Simulation summary

HSEsol predicts that a gamma′-Ni₃Al(311) slab (slab thickness = 6.4 Å) has a density of states within about 0.2 eV of the Fermi level of 0.271 states/eV per atom, a spin polarisation near the Fermi level of 26.91 % and a largest spin moment on one atom of 0.874 μB.
PBEsol predicts that Cd₂ZnHg₃S₅Te (space group P1, triclinic) (remark: doubtful: the gap is so narrow that the bands may be inverted) has a hole mass (harmonic mean over directions) of 0.089 m_e.
r2SCAN gives an ultrathin sheet of ordered GaSe₀.₇₅S₀.₂₅ (space group Cm, monoclinic) (2 monolayers) (remark: doubtful) an electron affinity of 3.79 eV.
r2SCAN gives Lu substituting for Ag in Ag2CO3 (space group P21/m) (25% Lu) a lattice constant a of 3.472 Å, a lattice constant b of 10.23 Å, a lattice constant c of 4.818 Å, a mean distance from the doped site to its 3 nearest neighbours of 2.235 Å and a change in volume per atom of 10.31 %.
HSE06 gives a neutral Ru antisite on the Zr site (RuZr) (14-fold site) in Zr₆RuTe₂ (space group P31m, trigonal) (pure-element reservoirs, 27-atom supercell) (remark: doubtful: it includes the strain energy of another functional's geometry) a defect formation energy of 1.64 eV.
r2SCAN predicts that a Ru₂Co₂NiAl₅(010) slab (space group Amm2, orthorhombic) (slab thickness = 6.1 Å) has a theoretical band gap of 0.00 eV.
r2SCAN predicts that a Ru₂CoCuAl₂(110) slab (space group P4/mmm, tetragonal) (slab thickness = 4.1 Å) has a theoretical band gap of 0.00 eV.
SCAN+rVV10 gives LaPtGe₂ (space group P2₁/m, monoclinic) a density of states within about 0.4 eV of the Fermi level of 0.370 states/eV per atom.